Calculated properties

Task: estimate the PBEsol result for the hcp Ru Σ7 (21-30)[0001] symmetric tilt GB with Cl at the boundary (1.64 solute atoms per nm²) (remark: the same calculation in r2SCAN missed its lab check).
Answer: solute segregation energy from its most stable site in bulk Ru to the most favourable segregation site (negative for exothermic segregation) -2.10 eV